We ran DFT-LDA on scandium and tantalum co-doped tetragonal-phase Hf0.5Zr0.5O2 (P42/nmc), at 6.25% and 6.25% of cation sites, respectively (stress-free, Hf14Zr14Sc2Ta2O64 SQS supercell, one configuration) (remark: not checked against measurements) and found that its one third of the trace of the optical dielectric tensor is 5.44.
When polar orthorhombic (Pca21) ZrO2 with Ga on 6.25% of the cation sites and Ta on 6.25% of the cation sites (stress-free, one quasi-random Zr28Ga2Ta2O64 cell) is calculated with r2SCAN+rVV10 (remark: not checked against measurements), the one third of the trace of the optical dielectric tensor is 5.05.
We ran HSE06 hybrid DFT on P21/c ZrO2 co-doped with 3.12% Gd and 3.12% Ga on the cation sublattice, charge-compensated by vacancies on 1.56% of O sites (stress-free, Zr30GdGaO63 SQS supercell, one configuration) (remark: not checked against measurements) and found that its one third of the trace of the optical dielectric tensor is 4.44.
When Sr-doped tetragonal (P42/nmc) Hf0.5Zr0.5O2 with Sr on 3.12% of cation sites and compensating vacancies on 1.56% of O sites (stress-free, Zr16Hf15SrO63 SQS supercell, one configuration) is calculated with DFT-LDA (remark: not checked against measurements), the one third of the trace of the optical dielectric tensor is 5.35.
We ran HSE06 hybrid DFT on Hf0.5Zr0.5O2 with the monoclinic P21/c crystal structure (stress-free, Hf16Zr16O64 SQS supercell, one configuration) (remark: not checked against measurements) and found that its one third of the trace of the optical dielectric tensor is 4.39.
We ran DFT (PBEsol) on Pca2_1 Hf0.5Zr0.5O2:(Al,Ge) with 12.5% Al and 6.25% Ge on the cation sublattice and 3.12% charge-compensating V_O on the O sublattice (stress-free, Hf13Zr13Al4Ge2O62 SQS supercell, one configuration) (remark: not checked against measurements; the polar phase is strongly distorted) and found that its one third of the trace of the optical dielectric tensor is 5.00.
We ran DFT-LDA on ZrO2:La (12.5 cat%) in the monoclinic P21/c phase with compensating V_O on 3.12% of sites (stress-free, Zr28La4O62 SQS supercell, one configuration) (remark: not checked against measurements) and found that its one third of the trace of the optical dielectric tensor is 5.19.
When tetragonal (P42/nmc) ZrO2 with Ga on 6.25% of the cation sites and Nb on 6.25% of the cation sites (stress-free, one quasi-random Zr28Ga2Nb2O64 cell) is calculated with r2SCAN+rVV10 (remark: not checked against measurements; the cell is held, and may deform if free), the one third of the trace of the optical dielectric tensor is 5.11.